| Compound | Space group | Case | Theory | Remark | net magnetic moment μ [μ_B/atom] | measured |
|---|---|---|---|---|---|---|
| Heusler MnCo$_{2}$Sn | - | -3% biaxial strain parallel to (001) | DFT-HSE06 | - | 1.84 | unstrained MnCo2Sn (Fm-3m): saturation moment per atom 1.27 μB |
| Sr$_{2}$CrO$_{2}$Cl$_{2}$ | I4/mmm, tetragonal | at the lattice parameters of Sr$_{2}$CoO$_{2}$Cl$_{2}$ | optB86b-vdW | - | 0.57 | - |
| TiMnTe4 | P-3m1 | +1.5% shear strain between [11-20] and [0001] | r2SCAN+rVV10 | - | 0.52 | - |
| RePtMo$_{2}$S$_{8}$ | P-6m2, hexagonal | - | r2SCAN+D3(BJ) | - | 0.05 | - |
| MnRh2Al3 | P4/mmm | +1.5% biaxial strain in the (001) plane | DFT-HSE06 | - | 0.53 | - |
| ScCo4Zn | F-43m | +3% uniaxial strain along [111] | PBEsol+SOC | - | 0.78 | - |
| HfMnAu$_{4}$ | P4/mmm, tetragonal | - | vdW-DF | - | 0.67 | - |
| LaCr$_{2}$SiGeC | P4mm, tetragonal | - | DFT (LDA) | - | 0.44 | - |
| PrRhSi | P4/nmm, tetragonal | - | PBEsol+SOC | - | 0.75 | - |
| FeMn$_{2}$Pt$_{2}$Ni$_{4}$ | Immm, orthorhombic | - | PBEsol+SOC | not the ground state | 1.11 | - |
| KCoO$_{2}$ | P4/nmm, tetragonal | +1% biaxial strain parallel to (001) | DFT-PBEsol | not the ground state | 1.00 | - |
| SrMnGe | P4/nmm | +1% uniaxial strain along [001] | AM05 | - | 0.74 | - |
| ZrFe$_{5}$O$_{3}$ | P31m, trigonal | - | DFT-r2SCAN | - | 1.69 | - |
| Mg3Mn3Se4Te2 | P3m1 | - | DFT-PBEsol | not the ground state | 1.24 | - |
| ZnMnSn | P4/nmm | on the lattice of MgMnSn | TM | - | 1.19 | - |
| W$_{2}$Mo$_{4}$Co$_{3}$Ru | Amm2, orthorhombic | - | DFT-r2SCAN | doubtful: two programs disagree under PBEsol | 0.48 | - |